Computed values

| Compound | Space group | Case | Theory | Remark | Result |
|---|---|---|---|---|---|
| Ge₃Si | P2₁/m | (010) surface plane, 11.8 Å film, hydrogen-capped | DFT-LDA | - | CBM depth below vacuum 3.7 eV |
| Ta₂NbMo₁₃ | P4/mmm | - | r2SCAN meta-GGA | doubtful | D(E) averaged from about 0.4 eV below to about 0.4 eV above EF 0.443 states/eV per atom |